Simulation summary

Compound	Case	Theory	Remark	Result
adsorbed Ni 3-mer on O-modified Mo(110) (2×1 adlayer, θ = 1/2, threefold-coordinated sites)	lowest energy found, reactions with the surface allowed	r²SCAN+rVV10	it reacts with the surface, and a lower structure may well be missing	shortest Ni-Ni distance in the cluster 2.28 angstrom; d$_{min}$(O_surf) 1.84 angstrom; sum of the Bader charges of the cluster atoms 0.09 e; total Hirshfeld spin moment of the cluster 1.1 μ_B; metal–support adhesion energy of the whole cluster, with the free cluster held in its adsorbed shape (positive if bound) 8.14 eV
a 4-atom Ni cluster on Pt(111)	lowest flat-lying form	r²SCAN+rVV10	-	shortest Ni-Ni distance in the cluster 2.37 angstrom; d$_{min}$(Pt_surf) 2.44 angstrom; sum of the Bader charges of the cluster atoms 1.27 e; total Hirshfeld spin moment of the cluster 4.5 μ_B; metal–support adhesion energy of the whole cluster, with the free cluster held in its adsorbed shape (positive if bound) 10.61 eV